Computed values

zirconium titanium platinum silicide ZrTi₆PtSi₈ (space group #6), +2.25% uniaxial deformation along [001] | r²SCAN | longest center-to-vertex distance in the Si coordination polyhedron: 3.335 Å | avg. transverse strain ε_T: -0.626 %
InSbSeTe₂, isolated sheet, fixed BiSbSeTe₂ cell | GGA-PBE (remark: doubtful) | ionization energy: 5.2 eV